{"compound": "reaction SiH2I(a) → SiHI(a) + H(a) on δ-Ni2Si(100), Ni termination, b < a < c axis convention", "method": "harmonic transition-state theory on r2SCAN+rVV10//rev-vdW-DF2", "remark": "the same calculation in rev-vdW-DF2 missed its lab check on barriers; a pose with a barely broken bond is lower", "log10 of the forward rate constant in s⁻¹ (200 °C)": 7.6, "log10 of the forward rate constant in s⁻¹ (300 °C)": 8.6, "log10 of the forward rate constant in s⁻¹ (400 °C)": 9.4}